Simulation summary

- sarcopside Fe3(PO4)2 (space group P21/c): HSE06, on the structure from r2SCAN+U electronic dielectric constant 3.01
- orthorhombic CdGeLi2O4 (space group Pmn2_1): DFT-r2SCAN electronic dielectric constant 3.29, min ω_opt(Γ) 72 cm⁻¹, wavenumber of the highest vibrational mode at the Brillouin zone center with TO–LO splitting 802 cm⁻¹, 1/ε∞ − 1/ε_0 0.16484
- tetragonal IInS (space group I4_1/a): DFT-HSE06 electronic dielectric constant 3.59, min ω_opt(Γ) 8 cm⁻¹, wavenumber of the highest vibrational mode at the Brillouin zone center with TO–LO splitting 327 cm⁻¹
- Sr2P6O17 (space group P21): DFT-r2SCAN electronic dielectric constant 2.51, min ω_opt(Γ) 46 cm⁻¹, wavenumber of the highest vibrational mode at the Brillouin zone center with TO–LO splitting 1385 cm⁻¹, mean wavenumber of the polar vibrational modes 127 cm⁻¹
- orthorhombic AlIn2N3 (space group Cmc2_1): HSEsol electronic dielectric constant 5.57, min ω_opt(Γ) 108 cm⁻¹, wavenumber of the highest vibrational mode at the Brillouin zone center with TO–LO splitting 776 cm⁻¹
- rhombohedral Ba3Mg2O12SrTe2 (space group R3m): DFT-r2SCAN electronic dielectric constant 3.67, min ω_opt(Γ) 84 cm⁻¹, wavenumber of the highest vibrational mode at the Brillouin zone center with TO–LO splitting 753 cm⁻¹
- Sr3W2O9 (space group C2/c): DFT-HSE06 electronic dielectric constant 4.02, min ω_opt(Γ) 26 cm⁻¹, wavenumber of the highest vibrational mode at the Brillouin zone center with TO–LO splitting 918 cm⁻¹
- monoclinic AsSe2 (space group C2): r2SCANh electronic dielectric constant 7.02, min ω_opt(Γ) 19 cm⁻¹, wavenumber of the highest vibrational mode at the Brillouin zone center with TO–LO splitting 290 cm⁻¹
- monoclinic ordered Sr0.8Ca0.2O (space group C2/m): r2SCAN0 electronic dielectric constant 3.23, min ω_opt(Γ) 110 cm⁻¹, wavenumber of the highest vibrational mode at the Brillouin zone center with TO–LO splitting 518 cm⁻¹
- orthorhombic Ca2CuO3 (space group Immm): HSE06, on the structure from r2SCAN+U electronic dielectric constant 4.15
- alpha-Na2O4U: DFT-r2SCAN electronic dielectric constant 3.58, min ω_opt(Γ) 58 cm⁻¹, wavenumber of the highest vibrational mode at the Brillouin zone center with TO–LO splitting 795 cm⁻¹, lowest polar phonon frequency 58 cm⁻¹, birefringence in the static limit 1.40
- orthorhombic BaF4Mg (space group Cmc2_1): DFT-r2SCAN electronic dielectric constant 2.25